First-principles data

Compound & Symmetry & Method & Result \\
\hline
Rh$_3$PdSb$_2$ & Pmc2$_1$, No. 26 & DFT-r2SCAN & Sb 5p orbital occupancy per atom 3.1; barycentre of the filled part of the Sb 5p band referenced to the Fermi energy -4.83 eV \\
beta-MnNi & - & DFT-r2SCAN & volume scaling exponent of the magnetic moment 0.35; inverse volume compressibility 151 GPa \\
Cs$_2$Rb$_2$KCuSb$_2$ & R$\bar{3}$m, No. 166 & r²SCAN+rVV10 & mean atomic volume 40 Å3/atom \\
LaY$_3$S$_4$ & Cmmm, No. 65 & DFT-r2SCAN & density of states at the Fermi energy 0.46 per eV per atom \\
AgV$_2$O$_6$ & P$\bar{1}$, No. 2 & DFT-r2SCAN & magnetic moment 0.0 Bohr magnetons per atom \\
LaY$_2$Pd$_9$ & P4/mmm, No. 123 & DFT-r2SCAN & mean atomic volume 18 Å3/atom \\
Na$_3$Li$_2$PuO$_6$ & C2/m, No. 12 & r²SCAN shifted to the HSE06 gap & direct absorption onset at α = 1 μm⁻¹ 3.46 eV; calculated absorption onset relative to the band gap 0.13 eV; direct absorption onset at α = 10 μm⁻¹ 3.56 eV; optical absorption coefficient for vertical transitions at a wavelength of 589 nm 0.00 per μm; maximum theoretical PV efficiency for a 0.5-micrometer-thick absorber (direct absorption only) 1.4 % \\
C$_{11}$H$_{11}$NO$_5$Zn & P2$_1$, No. 4 & r²SCAN+rVV10 & H–O nearest-neighbor distance 0.99 Å; N–H nearest-neighbor distance 1.03 Å; H–C nearest-neighbor distance 1.08 Å; C–O nearest-neighbor distance 1.25 Å; shortest C–C distance 1.39 Å; Zn–O nearest-neighbor distance 1.93 Å \\
Cs$_3$PaSe$_8$ & I$\bar{4}$2m, No. 121 & r²SCAN+rVV10 & energy separation between the two highest valence bands 0.30 eV \\
Sc$_6$GaAs$_2$S$_3$ & C2/m, No. 12 & DFT-r2SCAN & Drude plasma energy ħΩ_p 3.26 eV; root-mean-square Fermi velocity 5.36 ×10⁵ m/s; product of resistivity and mean free path 25.8 ×10⁻¹⁶ Ω m²; minimum plasma energy ħω_p 3.03 eV; maximum Drude plasma frequency 3.42 eV; ρ$_{0λ}$ along the best axis 22.9 ×10⁻¹⁶ Ω m² \\
Tb3Cu4Si4 & Immm & DFT-r2SCAN & average Tb Bader charge 1.53 e; average Cu Bader charge -0.30 e; average Si Bader charge -0.84 e \\
monoclinic Rb₂Pd₂US₄ & C2/m & DFT-r2SCAN & Drude plasma energy ħΩ_p 0.77 eV; root-mean-square Fermi velocity 1.77 ×10⁵ m/s; product of resistivity and mean free path 161 ×10⁻¹⁶ Ω m²; minimum plasma energy ħω_p 0.17 eV; maximum Drude plasma frequency 1.16 eV; ρ$_{0λ}$ along the best axis 71.5 ×10⁻¹⁶ Ω m² \\